{"compound": "polar orthorhombic (Pca21) HfO2 with In on 6.25% of the cation sites and Nb on 6.25% of the cation sites", "system": "stress-free, one quasi-random Hf28In2Nb2O64 cell, lowest unconstrained path found for polarization reversal in 32 formula units", "method": "HSE06 on r²SCAN+rVV10 geometries", "remark": "not checked against measurements", "polarisation switching barrier [meV per formula unit]": 60.4}
{"compound": "polar orthorhombic HfO2 with Ti substituting for 9.38% of the cations", "system": "unstressed, one Hf29Ti3O64 SQS, uniform polarization inversion, SA-type oxygen displacement across the cation planes, Pbcm structure on the path", "method": "DFT (PBEsol)", "remark": "not checked against measurements", "polarisation switching barrier [meV per formula unit]": 147.0, "ΔE between final and initial polarization states, E_final − E_initial, with dopants kept on their original sites [meV per formula unit]": 0.2, "spontaneous polarization P_s (half the switched charge along c) [μC/cm2]": 70.0}
{"compound": "wurtzite Al0.83Sc0.17N with Ga on 33.3% of the cation sites", "system": "stress-free, one quasi-random Al24Ga16Sc8N48 cell, lowest unconstrained path found for polarization reversal in 48 formula units", "method": "r²SCAN+rVV10", "remark": "not checked against measurements", "polarisation switching barrier [meV per formula unit]": 94.3}
{"compound": "orthorhombic Pca2_1 ZrO2:Ce with Ce on 12.5% of cation sites and the dopants put into adjacent cation planes in turn, the planes normal to the polar phase's c axis", "system": "zero stress, Zr28Ce4O64 supercell, homogeneous switching with the polar and spacer layers exchanging roles", "method": "r²SCAN+rVV10", "remark": "not checked against measurements", "polarisation switching barrier [meV per formula unit]": 16.9, "ΔE between final and initial polarization states, E_final − E_initial, with dopants kept on their original sites [meV per formula unit]": 0.0, "spontaneous polarization P_s (half the switched charge along c) [μC/cm2]": 46.9}
{"compound": "polar orthorhombic (Pca21) HfO2", "system": "(011) film at -2% biaxial strain, uniform polarization reversal with the polar and spacer layers swapping roles", "method": "r2SCAN meta-GGA", "remark": "not checked against measurements", "polarisation switching barrier [meV per formula unit]": 75.0, "spontaneous polarization P_s (half the switched charge along c) [μC/cm2]": 56.6}
{"compound": "polar o-phase Hf0.5Zr0.5O2 (Pca2_1) doped with Al on 6.25% of cation sites, with 1.56% of the O sites vacant for charge compensation and a further 1.56% vacant uncompensated", "system": "stress-free, single Hf15Zr15Al2O62 special quasirandom structure, collective polarization reversal through the nonpolar tetragonal intermediate", "method": "DFT (PBEsol)", "remark": "not checked against measurements; the tetragonal structure is distorted", "polarisation switching barrier [meV per formula unit]": 62.1, "ΔE between final and initial polarization states, E_final − E_initial, with dopants kept on their original sites [meV per formula unit]": 51.2, "spontaneous polarization P_s (half the switched charge along c) [μC/cm2]": 51.1}
{"compound": "polar orthorhombic Hf0.5Zr0.5O2 with Ti substituting for 6.25% of the cations", "system": "Hf15Zr15Ti2O64 SQS (one configuration), (111) film strained biaxially by +2%, collective polarization reversal with role reversal of polar and spacer layers", "method": "DFT (PBEsol)", "remark": "not checked against measurements; another path to the same state is lower", "polarisation switching barrier [meV per formula unit]": 50.7}
{"compound": "wurtzite-structure AlN with 33.3% of its cation sites occupied by Lu", "system": "biaxially strained (-3%) (0001) film, single Al32Lu16N48 SQS, coherent polarization reversal through the layered hexagonal phase", "method": "DFT (PBEsol)", "remark": "not checked against measurements", "polarisation switching barrier [meV per formula unit]": 495.1, "ΔE between final and initial polarization states, E_final − E_initial, with dopants kept on their original sites [meV per formula unit]": 3.1, "spontaneous polarization P_s (half the switched charge along c) [μC/cm2]": 125.4}
{"compound": "wurtzite-structure Al0.75Sc0.25N with 8.33% of its cation sites occupied by B", "system": "biaxially strained (0%) (0001) film, single Al32Sc12B4N48 SQS, coherent polarization reversal through the layered hexagonal phase", "method": "DFT (PBEsol)", "remark": "not checked against measurements", "polarisation switching barrier [meV per formula unit]": 172.6, "ΔE between final and initial polarization states, E_final − E_initial, with dopants kept on their original sites [meV per formula unit]": 5.8}
{"compound": "wurtzite-structure GaN with 33.3% of its cation sites occupied by Y", "system": "stress-free, single Ga32Y16N48 special quasirandom structure, collective polarization reversal through the hexagonal-BN-like intermediate", "method": "r2SCAN meta-GGA", "remark": "not checked against measurements", "polarisation switching barrier [meV per formula unit]": 256.3, "ΔE between final and initial polarization states, E_final − E_initial, with dopants kept on their original sites [meV per formula unit]": 0.4}
{"compound": "Pca2₁ Hf0.5Zr0.5O2 with 6.25% Cr on cation sites, compensated by vacancies on 1.56% of O sites", "system": "stress-free, single Hf15Zr15Cr2O63 special quasirandom structure, collective polarization reversal through the nonpolar tetragonal intermediate", "method": "HSE06 on r²SCAN+rVV10 geometries", "remark": "not checked against measurements; the tetragonal structure is distorted", "polarisation switching barrier [meV per formula unit]": 67.9}
{"compound": "Pca2₁ ZrO2 with 3.12% Mg on cation sites, compensated by vacancies on 1.56% of O sites", "system": "biaxially strained (+2%) (111) film, single Zr31MgO63 SQS, coherent polarization reversal through the tetragonal structure", "method": "HSE06 on r²SCAN+rVV10 geometries", "remark": "not checked against measurements", "polarisation switching barrier [meV per formula unit]": 19.8}
{"compound": "Pca2₁ ZrO2 with 6.25% Cd on cation sites, compensated by vacancies on 3.12% of O sites", "system": "stress-free, single Zr30Cd2O62 special quasirandom structure, collective polarization reversal through the nonpolar tetragonal intermediate", "method": "r2SCAN meta-GGA", "remark": "not checked against measurements", "polarisation switching barrier [meV per formula unit]": 31.6, "ΔE between final and initial polarization states, E_final − E_initial, with dopants kept on their original sites [meV per formula unit]": 23.9, "spontaneous polarization P_s (half the switched charge along c) [μC/cm2]": 43.2}
{"compound": "Pca2₁ HfO2 with 6.25% Yb on cation sites, compensated by vacancies on 1.56% of O sites", "system": "no applied stress, one quasirandom Hf30Yb2O63 supercell, lowest-energy route found for polarity inversion of 32 f.u., path unconstrained", "method": "DFT-LDA", "remark": "not checked against measurements", "polarisation switching barrier [meV per formula unit]": 51.2}
{"compound": "polar orthorhombic ZrO2 with Ce substituting for 6.25% of the cations", "system": "biaxially strained (+1%) (001) film, single Zr30Ce2O64 SQS, coherent polarization reversal through the tetragonal structure", "method": "r²SCAN+rVV10", "remark": "not checked against measurements", "polarisation switching barrier [meV per formula unit]": 34.3, "ΔE between final and initial polarization states, E_final − E_initial, with dopants kept on their original sites [meV per formula unit]": 2.7, "spontaneous polarization P_s (half the switched charge along c) [μC/cm2]": 47.3}
{"compound": "Pca2₁ HfO2 with 3.12% Ca on cation sites, compensated by vacancies on 1.56% of O sites", "system": "Hf31CaO63 SQS (one configuration), (111) film strained biaxially by +1%, collective polarization reversal with role reversal of polar and spacer layers", "method": "r2SCAN meta-GGA", "remark": "not checked against measurements; another path to the same state is lower", "polarisation switching barrier [meV per formula unit]": 59.6}